optB88-vdW//r2SCAN+rVV10 run on bare (111) face of copper, reaction Ru(tmm)(CO)3 → Ru(tmm)(CO)2* + CO* (Ru(tmm)(CO)3 = tricarbonyl(trimethylenemethane)ruthenium) at a full inhibitor layer of p-toluidine (bound by toluidine → C7H8N* + ½ H2; 4.0 per nm²), less one molecule per cell,, in-plane cell area 1.48 nm² (remark: not checked against measurements; the inhibitors move aside, over an unknown barrier) finished: reaction energy (from the separated reactants to the adsorbed products) = -0.63 eV
optB88-vdW//r2SCAN+rVV10 run on amorphous Al2O3 with 7.2 OH/nm², reaction O-H* + SiMe2(NMe2)2 → O-SiMe2(NMe2)* + HNMe2 (SiMe2(NMe2)2 = bis(dimethylamino)dimethylsilane), in-plane cell area 1.11 nm² (remark: not checked against measurements; one patch of a glass that a learned potential made; the slab has a lower form) finished: reaction energy (from the separated reactants to the adsorbed products) = -1.62 eV, desorption energy of the gaseous product = 0.53 eV
rev-vdW-DF2//r2SCAN+rVV10 run on amorphous HfO2 with 6.7 OH/nm², reaction [C4H9S]* + GaMe3 → Me* + [C4H9S]GaMe2 (GaMe3 = trimethylgallium) at a full inhibitor layer of butanethiol (bound by BuSH + OH* → C4H9S* + H2O; 3.3 per nm²), less one molecule per cell,, in-plane cell area 1.19 nm² (remark: not checked against measurements; one patch of a glass that a learned potential made) finished: reaction energy (from the separated reactants to the separated products) = 1.68 eV
RPBE//r2SCAN+rVV10 run on TiN(111) surface with 1 ML of NH at the lattice positions of the next N layer, reaction N-H* + RuCp2 → N-Ru(C5H5)* + CpH (RuCp2 = bis(cyclopentadienyl)ruthenium), in-plane cell area 0.93 nm² (remark: not checked against measurements; the gaseous product is hardly bound there) finished: reaction energy (from the separated reactants to the adsorbed products) = 3.24 eV
ωB97M-V//r2SCAN+rVV10 run on methylated amorphous SiO2 (a model of SiOCH), with 2.8 Si-CH3 and 1.4 OH per nm², reaction OH* + PhPO3H2 → C6H6O3P* + H2O (PhPO3H2 = phenylphosphonic acid), 1.45 nm² cell (remark: not checked against measurements; one patch of a glass that a learned potential made; the slab may have a lower form) finished: reaction energy (from the separated reactants to the adsorbed products) = -0.86 eV, reaction energy (from the separated reactants to the separated products) = -0.39 eV, reaction energy (from the separated reactants to the separated products, with the surface annealed) = -0.60 eV, desorption energy of the gaseous product = 0.47 eV
rev-vdW-DF2//r2SCAN+rVV10 run on amorphous InGaZnO4 with 6.9 OH/nm², reaction RuCp2 → Ru(C5H5)* + C5H5* (RuCp2 = bis(cyclopentadienyl)ruthenium), in-plane cell area 1.16 nm² (remark: not checked against measurements; one patch of a glass that a learned potential made; other bonds change too; the slab has a lower form) finished: reaction energy (from the separated reactants to the adsorbed products) = 1.36 eV
rev-vdW-DF2//r2SCAN+rVV10 run on bare (110) face of molybdenum, reaction 2 SiC4H11O3* → Si2C4H13O6* + C4H9* at a full inhibitor layer of butyltrihydroxysilane (bound by Si(nBu)(OH)3 → SiC4H11O3* + ½ H2; 5.2 per nm²), in-plane cell area 1.54 nm² (remark: r2SCAN+rVV10 missed its lab check on layers' densities and losses; the products may lie far above their lowest places) finished: reaction energy (to the adsorbed products) = 2.01 eV
r2SCAN+rVV10 run on amorphous MoO3 with an OH density of 4.1 nm⁻², as a model of native Mo oxide, reaction [C5H4N]H* + HfCl4 → [C5H4N]HfCl3* + HCl at a full inhibitor layer of pyridine (bound by pyridine → C5H4N* + H*; 2.0 per nm²), less one molecule per cell,, in-plane cell area 1.46 nm² (remark: not checked against measurements; one patch of a glass that a learned potential made) finished: reaction energy (from the separated reactants to the adsorbed products) = 0.26 eV
optB88-vdW//r2SCAN+rVV10 run on hydroxylated w-ZnO(0001) with 5.6 bridging OH nm⁻², reaction Ru(tmm)(CO)3 → Ru(tmm)(CO)2* + CO (Ru(tmm)(CO)3 = tricarbonyl(trimethylenemethane)ruthenium) at a full inhibitor layer of (dimethylamino)trimethylsilane (bound by SiMe3(NMe2) + H* → SiC3H9* + C2H7N; 2.8 per nm²), less one molecule per cell,, in-plane cell area 1.44 nm² (remark: not checked against measurements; the polar slab has an unscreened field) finished: reaction energy (from the separated reactants to the adsorbed products) = 0.31 eV, reaction energy (from the separated reactants to the separated products) = 0.30 eV
rev-vdW-DF2//r2SCAN+rVV10 run on bare (110) face of tungsten, reaction [C3H5O]* + MoCl5 → Cl* + [C3H5O]MoCl4 at a full inhibitor layer of acetone (bound by acetone → C3H5O* + ½ H2; 4.7 per nm²), in-plane cell area 1.48 nm² (remark: not checked against measurements) finished: reaction energy (from the separated reactants to the adsorbed products) = -1.50 eV, reaction energy (from the separated reactants to the separated products) = -0.08 eV
rev-vdW-DF2//r2SCAN+rVV10 run on wurtzite CoO(0001) with 5.7 bridging OH per nm² (a model of cobalt's native oxide), carrying the product of Mo(CO)6 → Mo(CO)5* + CO, reaction Mo(CO)5* + H2 → Mo(CO)4(H2)* + CO, 1.40 nm² cell (remark: not checked against measurements; this method nearly closes the oxide's gap) finished: reaction energy (from the separated reactants to the adsorbed products) = 0.20 eV, reaction energy (from the separated reactants to the separated products) = 1.12 eV, desorption energy of the gaseous product = 0.92 eV
RPBE//r2SCAN+rVV10 run on bare (111) face of platinum, reaction C5H14NSi* → CH2* + C4H12NSi* at a full inhibitor layer of (dimethylamino)trimethylsilane (bound by SiMe3(NMe2) → SiC5H14N* + ½ H2; 1.8 per nm²), in-plane cell area 1.67 nm² (remark: r2SCAN+rVV10 missed its lab check on layers' densities and losses; the products may lie far above their lowest places) finished: reaction energy (to the adsorbed products) = 0.26 eV
optB88-vdW//r2SCAN+rVV10 run on Si(110), with one H on each top Si atom, reaction Si-H* + GeCl4 → Si-Cl* + GeHCl3, 1.25 nm² cell (remark: not checked against measurements) finished: reaction energy (from the separated reactants to the adsorbed products) = -0.85 eV, reaction energy (from the separated reactants to the separated products) = -0.42 eV, desorption energy of the gaseous product = 0.43 eV
optB88-vdW//r2SCAN+rVV10 run on bare (0001) face of ruthenium, reaction HfCl4 → HfCl3* + Cl* at a full inhibitor layer of p-toluidine (bound by toluidine → C7H8N* + ½ H2; 1.9 per nm²), in-plane cell area 1.57 nm² (remark: not checked against measurements; the inhibitors move aside, over an unknown barrier) finished: reaction energy (from the separated reactants to the adsorbed products) = -1.41 eV
rev-vdW-DF2//r2SCAN+rVV10 run on bare WC(0001), ending in W, reaction [C6H6N]* + Ru(tmm)(CO)3 → [C6H6N]Ru(tmm)(CO)2* + CO (Ru(tmm)(CO)3 = tricarbonyl(trimethylenemethane)ruthenium) at a full inhibitor layer of aniline (bound by aniline → C6H6N* + ½ H2; 3.4 per nm²), less one molecule per cell,, 0.88 nm² cell (remark: not checked against measurements; the layer has a lower form) finished: reaction energy (from the separated reactants to the adsorbed products) = -1.68 eV, reaction energy (from the separated reactants to the separated products) = 0.74 eV
r2SCAN+rVV10 run on amorphous TiO2 surface with 4.1 OH per nm², after Ru(cymene)(chd) adsorption via H transfer from O-H* to chd, giving O-Ru(cymene)(chd·H)*, reaction Ru(cymene)(chd·H)* + H2 → RuH(cymene)(chd·H)* + H* (with that H on an atom that held the fragment, and then RuC16H24 leaves to the gas), in-plane cell area 1.46 nm² (remark: not checked against measurements; one patch of a glass that a learned potential made) finished: reaction energy (from the separated reactants to the adsorbed products) = 0.05 eV, reaction energy (from the separated reactants to the separated products) = 1.52 eV, desorption energy of the gaseous product = 1.48 eV